crystal, space group, case, functional, DFT-r2SCAN adsorption energy of atomic fluorine [eV]
Ta2N, P-31m, (11-21) surface, r²SCAN, -2.414
MnZrGe, Pnma, (210) surface, r²SCAN, -2.06
Mn3Al10, P63/mmc, "(10-10) surface, slab: large", r²SCAN, -1.795
HoAl3, Pm-3m, (111) surface, r²SCAN, -2.034
YCoSn, Pnma, (101) surface, r²SCAN, -2.543
Al₂Pt₃Y, P6₃/mmc, (0001) surface, r²SCAN, -3.022
TaZrN, P4/nmm, "(110) surface, slab: large", r²SCAN, -2.197
ordered Zr₀.₅Ti₀.₅Si, Pmn2₁, (120) surface, r²SCAN, -1.662
Hf2ZrC3, P-3m1, (10-12) surface, r²SCAN, -0.99
Ta5N6, P63/mcm, -, r²SCAN, -2.821
Al₄Pt₅Pd₄, I4/m, "(001) surface, slab: large", r²SCAN, -1.943
ScTi2O5, C2/c, (10-1) surface, r²SCAN, -2.822